HSE06 on r2SCAN geometries predicts that a Zn atom (bonded to 4 O; to 5 O without the defect; 2.79 Å from the defect) at an O vacancy (charge 0; the missing O was bonded to 1 In, 1 Ga and 1 Zn; nearest metals In at 1.7 Å, Zn at 2.0 Å, Ga at 2.1 Å, Zn at 2.8 Å and Ga at 3.1 Å) in amorphous InGaZnO4 generated with a cooling rate of 3 K/ps (remark: such values missed their lab check; a learned potential made the glass; it may ionize in a larger cell) has a quadrupole coupling C_Q of ⁶⁷Zn of 20.4 MHz.
r²SCAN gives a Zn atom (bonded to 4 O; 2.47 Å from the defect) at interstitial H (charge +1; as a hydroxyl; nearest metals Zn at 2.2 Å, Zn at 2.5 Å, Zn at 2.5 Å, In at 2.7 Å and Zn at 3.1 Å) in amorphous In-Ga-Zn oxide (In:Ga:Zn = 1:1:2) (remark: such values missed their lab check; a learned potential made the glass) a quadrupole coupling C_Q of ⁶⁷Zn of -12.6 MHz and a field-gradient asymmetry η of 0.86.
LAK on r2SCAN geometries predicts that a Zn atom (bonded to 5 O; 2.40 Å from the defect) at interstitial H (charge -1; as a hydroxyl; nearest metals Zn at 2.4 Å, Zn at 2.4 Å, Zn at 2.6 Å, Zn at 2.7 Å and In at 2.7 Å) in non-crystalline In–Ga–Zn oxide with [In]:[Ga]:[Zn] = 1:3:6 (remark: such values missed their lab check; a learned potential made the glass; it may ionize in a larger cell; metals trap two of the electrons, and in HSE06 such forms are almost never as stable as charge +1) has a quadrupole coupling C_Q of ⁶⁷Zn of 21.6 MHz.
LAK on r2SCAN geometries predicts that a Zn atom (bonded to 4 O; 3.37 Å from the defect) at an O vacancy (charge +2; the missing O was bonded to 1 Ga and 3 Zn; nearest metals Zn at 2.2 Å, Zn at 2.4 Å, Ga at 2.4 Å, Zn at 2.6 Å and Ga at 3.1 Å) in non-crystalline In–Ga–Zn oxide with [In]:[Ga]:[Zn] = 1:1:4 (remark: such values missed their lab check; a learned potential made the glass) has a quadrupole coupling C_Q of ⁶⁷Zn of 31.7 MHz.
r2SCAN with semicore states gives a Zn atom (bonded to 4 O at 1.89 to 2.02 Å) in amorphous In-Ga-Zn oxide (In:Ga:Zn = 1:3:2) (defect-free, quenched sample 7) (remark: such values missed their lab check; a learned potential made the glass) a quadrupole coupling C_Q of ⁶⁷Zn of -22.5 MHz.
HSE06 on r2SCAN geometries gives a Zn atom (bonded to 4 O; 3.09 Å from the defect) at interstitial H (charge +1; as a hydroxyl; nearest metals Zn at 2.3 Å, In at 2.7 Å, Zn at 2.7 Å, Zn at 2.8 Å and In at 2.8 Å) in amorphous InZnO_x (In/Zn = 1/3) (remark: such values missed their lab check; a learned potential made the glass) a quadrupole coupling C_Q of ⁶⁷Zn of 26.8 MHz.
LAK on r2SCAN geometries predicts that a Zn atom (bonded to 4 O; 3.96 Å from the defect) at an O vacancy holding one H (charge -1; as H on metal; the missing O was bonded to 2 In and 2 Zn; nearest metals In at 1.3 Å, In at 1.7 Å, In at 2.8 Å, Zn at 3.8 Å and Ga at 3.8 Å) in non-crystalline In–Ga–Zn oxide with [In]:[Ga]:[Zn] = 3:1:2 (remark: such values missed their lab check; a learned potential made the glass; metals trap two of the electrons, and in HSE06 such forms are almost never as stable as charge +1) has a quadrupole coupling C_Q of ⁶⁷Zn of 31.0 MHz.
r²SCAN gives a Zn atom (bonded to 4 O; to 5 O without the defect; 3.75 Å from the defect) at an O vacancy holding one H (charge -1; as H on metal; the missing O was bonded to 1 In and 3 Zn; nearest metals In at 1.9 Å, Zn at 1.9 Å, Zn at 2.3 Å, Zn at 2.4 Å and Zn at 3.6 Å) in amorphous InZnO_x (In/Zn = 1/2) (remark: such values missed their lab check; a learned potential made the glass; it may ionize in a larger cell; metals trap two of the electrons, and in HSE06 such forms are almost never as stable as charge +1) a quadrupole coupling C_Q of ⁶⁷Zn of 34.2 MHz and a field-gradient asymmetry η of 0.33.